Computed values

Formula & Space group & System & Functional & Remark & Result \\
\hline
(0 1 0) HfTiNi2 surface & P2_1/m, #11 & film thickness 4.0 Å & MACE-MPA-0 (machine-learned potential) & - & surface energy γ 1.89 J m⁻² \\
V2ZnN & R-3m, #166 & - & optB88-vdW & doubtful: it includes the strain energy of another functional's geometry & ΔE_f -0.84 eV/atom \\